Calculated properties

orthorhombic scandium telluride (Sc2Te3) [Immm], (011) face, top layer Te, then Sc, Te and Sc / r²SCAN+rVV10 / outer atoms move out from slab middle (Te): 0.03 Å
monoclinic SnSr2SbAs [P21/m], (10-1) face, top layer Sn, then Sb / r²SCAN+rVV10 / outer atoms move out from slab middle (Sn): -1.30 Å
monoclinic Y6BSe3S2 [C2/m], (010) face, top layer SeS, then 2 Y / r2SCAN / outer atoms move out from slab middle (S): 0.01 Å / outer atoms move out from slab middle (Se): 0.08 Å
orthorhombic FeGaO3 [Pna21], (100) surface, ending in O (out of 3 O) over 2 O (out of 3 O) and Fe2Ga2O3 / r²SCAN+U / outer atoms move out from slab middle (O): 0.11 Å
orthorhombic cobalt germanide (CoGe) [Pnma], (011) face, top layer Ge, then Co / r2SCAN / outer atoms move out from slab middle (Ge): -0.18 Å
Sc4Ir2Cu [R-3m], (0001) surface, ending in Sc over Ir / r2SCAN / outer atoms move out from slab middle (Sc): -0.04 Å
orthorhombic Sc-Mn compound ScMn2 [Cmcm], (010) face, top layer Mn, then 2 Sc / r2SCAN / outer atoms move out from slab middle (Mn): -0.01 Å
monoclinic strontium tantalum fluoride (SrTaF7) [P21/m], (10-1) face, top layer F, then 2 F, F, Ta, Sr and 2 F / r2SCAN / outer atoms move out from slab middle (F): -0.01 Å
monoclinic bismuth niobium oxide (BiNbO4) [C2/c], (111) face, top layer O, then O and BiO2 / r2SCAN / outer atoms move out from slab middle (O): 0.14 Å
V2W2Mo3 [C2/m], (010) surface, ending in V2W2Mo3 over V2W2Mo3 / r2SCAN / outer atoms move out from slab middle (Mo): -0.06 Å / outer atoms move out from slab middle (V): -0.11 Å / outer atoms move out from slab middle (W): -0.06 Å
bct Pa, (100) face, top layer half a plane of Pa, then Pa / r2SCAN / outer atoms move out from slab middle (Pa): -0.42 Å
Tm2Mo3Si4 [P21/c], (001) surface, ending in half a plane of Mo over Tm / r2SCAN / outer atoms move out from slab middle (Mo): -0.30 Å
tetragonal nickel germanide (Ni3Ge) [I4/mmm], (112) face, top layer Ni3Ge, then Ni3Ge / r2SCAN / outer atoms move out from slab middle (Ni): -0.04 Å / outer atoms move out from slab middle (Ge): 0.04 Å
Nb2AuSn [I4/mmm], (101) surface, ending in half a plane of Sn over Nb / r2SCAN / outer atoms move out from slab middle (Sn): -0.04 Å
rhombohedral strontium rhodium ruthenium oxide (Sr2RhRuO6) [R-3], (10-11) face, top layer half a plane of Rh, then O / r2SCAN / outer atoms move out from slab middle (Rh): -0.74 Å
β-TiFeH [Pmma], (100) surface, ending in half a plane of H over TiFe / r2SCAN / outer atoms move out from slab middle (H): -0.05 Å
orthorhombic Er-Pd-Sn compound ErPdSn [Pnma], (101) face, top layer Er2PdSn, then PdSn / r2SCAN / outer atoms move out from slab middle (Pd): -0.39 Å / outer atoms move out from slab middle (Sn): 0.07 Å
monoclinic Ba-Ag-Au-Bi compound BaAgAuBi2 [P21/m], (010) face, top layer BaAgAuBi2, then BaAgAuBi2 / r²SCAN+rVV10 / outer atoms move out from slab middle (Ba): -0.17 Å / outer atoms move out from slab middle (Ag): -0.01 Å / outer atoms move out from slab middle (Au): -0.28 Å / outer atoms move out from slab middle (Bi): 0.23 Å
tetragonal ZnLaSbO [P4/nmm], (102) face, top layer ZnO, then Sb / r2SCAN / outer atoms move out from slab middle (Zn): -0.37 Å / outer atoms move out from slab middle (O): -0.23 Å
orthorhombic La-Rh-Sn compound La2Rh3Sn5 [Ibam], (101) face, top layer Rh, then Sn / r2SCAN / outer atoms move out from slab middle (Rh): -0.70 Å
orthorhombic lead zirconium fluoride (PbZrF6) [Cmme], (001) face, top layer Pb, then 4 F / r2SCAN / outer atoms move out from slab middle (Pb): -0.30 Å
tetragonal La2SbN [P4/nmm], (101) face, top layer Sb, then La / r²SCAN+rVV10 / outer atoms move out from slab middle (Sb): -0.36 Å
orthorhombic Cu2SiSe2S [Cmc21], (110) face, top layer SiSeS, then Cu / r2SCAN / outer atoms move out from slab middle (Si): -0.73 Å / outer atoms move out from slab middle (Se): 0.21 Å / outer atoms move out from slab middle (S): 0.05 Å
orthorhombic neodymium telluride (Nd2Te3) [Pnma], (101) face, top layer Te, then Te and NdTe / r²SCAN+rVV10 / outer atoms move out from slab middle (Te): 0.06 Å